DFT results

Task: estimate the rev-vdW-DF2 result for an ordered monolayer of the alkyne C8H6 (R-C≡CH → RCC* + ½ H2, R = phenyl) on bare Mo(110) (3.58 molecules per nm², 1 per cell) (remark: this kind of calculation missed its lab check; such tilts were far too large).
Answer: θ_tilt of the chains (vs surface normal) 33 deg

Q: What does rev-vdW-DF2//r²SCAN+rVV10 give for TiI4 adsorbed on Si(100)-(2×1), with one Cl on each dimer atom (coverage 0.85 per nm², reacted: split into TiClI3 (with Cl from the surface, unbound) and I (on Si), 1 I-Ti bond opened) (remark: not checked against measurements; other products may be lower)?
A: The reaction energy for chemisorption from the gas, with reaction at the surface (negative = exothermic) is -0.51 eV.

Task: estimate the PBEsol + Boltzmann transport with a constant mean free path result for CaGa (Cmcm) (r2SCAN structure, axes a < c < b) (remark: the same calculation in r2SCAN missed its lab check; the lattice has imaginary phonons at 295 K in one or more functionals; so anisotropic that a polycrystal's value can lie far from the mean).
Answer: apparent Hall density at T = 295 K based on the magnitude of the average RH 2.83 ×10²² cm⁻³ and Hall mobility μH at 295 K per nanometer of mean free path 1.26 cm²/(V s)

Q: What does r²SCAN+rVV10 give for the reaction GaH(g) + H* → GaH2* (insertion in a surface bond) at a surface N atom on H-terminated GaN(000-1) (H on three top atoms in four, 1.05 nm² cell)?
A: The transition-state Bader charge of the reacting N atom is -1.55 e, the transition-state Bader charge of the reacting H atom is -0.01 e and the transition-state Bader charge of the reacting Ga atom is 0.86 e.

Task: estimate the DFT (PBEsol) result for Zn/Si co-substituted AlN in the layered hexagonal phase, kept flat, with cation-site fractions of 12.5% and 12.5%, respectively (stress-free, one quasi-random Al36Zn6Si6N48 cell) (remark: not checked against measurements).
Answer: energy relative to the wurtzite phase 249.8 meV per formula unit

Task: estimate the r²SCAN with semicore states result for an O atom (bonded to 4 In at 2.10 to 2.32 Å) in amorphous mixed oxide of indium, gallium and zinc in the atomic proportions 4:2:3 (defect-free, quenched sample 1) (remark: such values missed their lab check; a learned potential made the glass; the sign means little, as η is near 1).
Answer: ¹⁷O NMR quadrupolar coupling parameter C_Q -1.95 MHz

Task: estimate the DFT (r2SCAN) result for the (H_i–Al_Y) defect complex in cubic yttrium oxide (in its lowest form at each charge) (remark: not checked against measurements).
Answer: lowest eigenvalue of the elastic dipole tensor in charge state +1, with the Fermi level at the VBM (positive for lattice expansion) -11.0 eV, elastic dipole P_mid (intermediate eigenvalue, positive for outward expansion of the crystal), charge +1, EF = VBM -9.3 eV and highest elastic dipole principal value for the defect with charge +1, Fermi level at the top of the valence band (expansion positive) -1.6 eV

Task: estimate the r²SCAN + transition-state theory with r²SCAN vibrations result for the Si vacancy on the Si-terminated (0001) surface of R-3m CaSi2 (ideal cut, lowest-energy termination) (remark: this method missed its lab check on pure metals' adatoms; this ideal face wouldn't be stable in equilibrium).
Answer: log10 D_defect (cm²/s) at 300 °C -4.9, log10 of the mass-transfer surface diffusivity δs·Ds in cm^3/s at 100 °C, stoichiometric composition -28.1, log10 of the mass-transfer surface diffusivity δs·Ds in cm^3/s at 300 °C, stoichiometric composition -21.0 and log10 of the mass-transfer surface diffusivity δs·Ds in cm^3/s at 400 °C, stoichiometric composition -19.1

Task: estimate the RPBE result for Si diffusion along the Σ9 (221)[1-10] symmetric tilt grain boundary in fcc Al (remark: the same calculation in r2SCAN missed its lab check).
Answer: Q ∥ [1-10] (incl. any defect formation) 0.62 eV, Q ∥ [11-4] (incl. any defect formation) 0.93 eV, activation energy difference relative to bulk diffusion, along the easiest direction -0.50 eV and activation energy in the easiest direction minus the bulk value, plus the segregation energy -0.69 eV

Q: What does PW6B95-D3(BJ)//ωB97X-D3(BJ) give for HfCl4 + AlI3 → HfCl3I + AlClI2 (gas-phase ligand exchange) (remark: not checked against measurements)?
A: The H(products) − H(reactants) at 298 K is 6.3 kJ/mol.

Task: estimate the r²SCAN+rVV10//PBE0-D3(BJ) result for the gas-phase reaction Al(CH3CH(CH2)CH3)2(acac) → Al(CH3C(O)CHC(CH2)O)(CH3CH(CH2)CH3) + CH3CH(CH3)CH3 (acac: acetylacetonate) (remark: not checked against measurements).
Answer: 298 K enthalpy of reaction 100.0 kJ/mol

Task: estimate the r²SCAN+rVV10 result for a slab model of the orthorhombic Pca21 Hf0.5Zr0.5O2 (001) surface (free-standing, 12 cation layers) (polar axis c, Hf and Zr in alternate planes, with 2 H2O taken up on each face and 1 × (H⁺ taken off on the positive face and H⁺ added on the negative face) per 26 Å² cell) (remark: the same calculation in HSE06 missed its lab check; sensitive to the arrangement of H; the k-mesh can miss a band edge).
Answer: bulk-referenced IP on the positive side of the polarization 6.25 eV and ionization energy from the bulk VBM at the negative polar surface 5.23 eV

Q: What does HSE06 on r²SCAN geometries give for a Zn atom (bonded to 4 O at 1.90 to 2.13 Å) in low-density a-InGaZnO4 (ρ = 4.75 g/cm³) (defect-free, quenched sample 5) (remark: such values missed their lab check; a learned potential made the glass)?
A: The C_Q(⁶⁷Zn) is 23.1 MHz.

Task: estimate the ωB97X-D3(BJ) result for the TS of the MoBr3 + HBr abstraction channel in the gas-phase reaction of H atoms with MoBr4 (quartet path).
Answer: absolute value of the imaginary frequency 952 cm^-1, sum of Hirshfeld charges on the atoms of the first reactant -0.03 e and Nα − Nβ on the first reactant fragment 2.35

Task: estimate the transition-state theory on r²SCAN+rVV10 result for the reaction N-H* + Hf(NMe2)4 → N-Hf(NMe2)3* + HNMe2 (Hf(NMe2)4 = tetrakis(dimethylamido)hafnium) at a full inhibitor layer of butyltrihydroxysilane (bound by Si(nBu)(OH)3 + NH2* → SiC4H11O3* + NH3; 3.4 per nm²), less one molecule per cell, on a-Si3N4 with an areal density of 4.3 per nm² for NH2 and 4.3 per nm² for NH (1.16 nm² cell, gas at 10 Pa) (remark: not checked against measurements; an unconfirmed saddle; its edge-sharing tetrahedra may be unusually reactive; one patch of a glass that a learned potential made; the reference layer relaxed to a lower form; the slab has a lower form; with estimated vibrations).
Answer: log10(A / s⁻¹) for the reaction from the adsorbed state at 250 °C 8.6 and decadic logarithm of the rate coefficient in s⁻¹ for reaction out of the adsorbed state at 250 °C -4.3

Task: estimate the r²SCAN+rVV10 result for the reaction C2H3O2* → CH3* + CO2 at a full inhibitor layer of acetic acid (bound by AcOH → C2H3O2* + ½ H2; 7.6 per nm²) on bare Ru(0001) slab (1.57 nm² cell) (remark: this method missed its lab check on layers' densities and losses; other bonds change too).
Answer: reaction barrier 3.03 eV and overall reaction energy to the desorbed, non-interacting products 1.41 eV

Q: What does hybrid DFT (HSE06) give for the (V_O–Cl_O) defect complex in corundum (alumina) (charge 0, spin 1/2, about C1 symmetry, nucleus: Al with 2 O at 1.85 to 1.93 Å and 1 Cl at 2.27 Å, with the most spin) (remark: the isotropic part lacks core polarization)?
A: The ²⁷Al principal hyperfine constant Aii (smallest in magnitude) is -22.3 MHz, the principal ²⁷Al hyperfine coupling of second-largest magnitude is -31.4 MHz and the aluminum-27 A-tensor principal value with the largest magnitude is 102 MHz.

Task: estimate the a collision-limit estimate on CCSD(T)//PBE0-D3(BJ) result for the gas-phase reaction Re(CF3)(CO)5 → Re(CF3)(CO)4 + CO (remark: not checked against measurements).
Answer: log10 of the upper limit to the high-pressure-limit rate constant (s⁻¹) at 200 °C -1.0, log10 of the upper limit to the high-pressure-limit rate constant (s⁻¹) at 300 °C 2.3 and log10 of the upper limit to the high-pressure-limit rate constant (s⁻¹) at 400 °C 4.5

Task: estimate the transition-state theory on r²SCAN+rVV10 result for bis(ethylcyclopentadienyl)ruthenium adsorbed on a full inhibitor layer of pyridine (bound by pyridine → C5H4N* + ½ H2; 4.7 per nm²) on bare W(110) slab (1.48 nm² cell) (remark: not checked against measurements; with estimated vibrations).
Answer: Ea(molecular desorption, 250 °C) in the Arrhenius rate law 0.65 eV, log10(ν_des / s⁻¹) for desorption of the intact molecule at 250 °C 18.2, log10 of the rate constant for non-dissociative desorption in s⁻¹ at 150 °C 10.4, log10 of the rate constant for non-dissociative desorption in s⁻¹ at 250 °C 11.9 and log10 of the rate constant for non-dissociative desorption in s⁻¹ at 350 °C 12.9

Q: What does B3LYP-D4/C-PCM with no outer waters give for [In(C6H5N3)(H2O)5]³⁺ dissolved in water (octahedral, singlet, ligand bound by 1 ring N, protonated at ring N; ligand, in any protonation state: benzotriazole)?
A: The highest normal-mode frequency (harmonic) is 3792 cm^-1.

Q: What does PBEsol ΔSCF on r²SCAN+rVV10 geometries give for an O atom (in C5MoO5; bonded to C; O-C 1.13 Å) of reacted Mo(CO)6 (split into C5MoO5 (on Ir and O) and CO (on Ir)) on Ir(111) with one fcc-bound O atom per four top-layer Ir atoms (2×2 periodicity) (coverage 0.98 per nm²) (remark: its lab check passed, but had no case like this; other products may be lower; a charge-transfer final state, so the main line may lie higher)?
A: The EB(O 1s) (EF = 0, calibrated to one experimental line) is 532.70 eV.

Task: estimate the r²SCAN ΔSCF result for an In atom (with a share of the trapped electrons; neighbours O at 2.17, 2.18, 2.24, 2.34 and 2.48 Å; nearest metal In at 2.77 Å; 2.74 Å from the defect) at interstitial H (charge -1; as a hydroxyl; nearest metals Ga at 2.4 Å, Ga at 2.7 Å, In at 2.7 Å, Ga at 2.9 Å and Ga at 3.6 Å) in amorphous In-Ga oxide (In:Ga = 1:5) (remark: not checked against measurements; a learned potential made the glass; metals trap two of the electrons, and in HSE06 such forms are almost never as stable as charge +1; includes a lasting rearrangement of the glass; without the cell's charged background, about 0.2 eV higher per unit of positive charge).
Answer: In 3d XPS binding energy shift vs. the mean over In atoms in the defect-free film -0.20 eV

Q: What does r²SCAN+rVV10 give for amorphous SiO2 bearing 4.1 OH per nm², with adsorbed TaF5 (coverage 0.69 per nm², intact) (remark: one small patch, and a learned potential made the glass; the surface is metastable, as it has a lower form)?
A: The deformation energy of the substrate is 0.35 eV, the energy cost of distorting the adsorbate from its free geometry to its adsorbed geometry is 0.51 eV, the E_int between the deformed adsorbate and surface is -2.28 eV, the change in nonlocal dispersion energy on adsorption is -0.20 eV, the adsorption ΔZPE is 0.02 eV and the highest normal-mode wavenumber of the adsorbate in the harmonic approximation is 753 cm^-1.

Task: estimate the r²SCAN ΔSCF on r²SCAN+rVV10 geometries result for a surface Ni atom (bonded to H and 5 Si, and to Si of the adsorbate; 0.2 Å above the adsorbate-free surface's top heavy atom) beside reacted SiH4 (split into SiH3 (on Ni and Si) and H (on Si)) on bare, unpassivated NiSi(010) (space group No. 62, Pnma setting, b shortest) (coverage 0.89 per nm²) (remark: its lab check passed, but had no case like this; the thin slab distorts; the surface is metastable, as it has a lower form; other products may be lower).
Answer: Ni 2p3/2 binding energy shift relative to the substrate peak -0.56 eV, initial-state Ni 2p3/2 chemical shift referenced to the substrate signal -0.35 eV and final-state term of ΔEB(Ni 2p3/2) relative to the substrate peak -0.21 eV